interstitial H at the asymmetric 52.2° grain boundary (3 -4 0)/(2 -11 10) (Σ75) in fcc Cu, site ranked 107 of 151 from the most stable by a learned potential, 1.04 solute atoms per nm² by DFT (PBEsol) (remark: not checked against measurements; may depend on the cell's size) -> segregation energy relative to the most stable bulk Cu site (negative = bound) 0.04 eV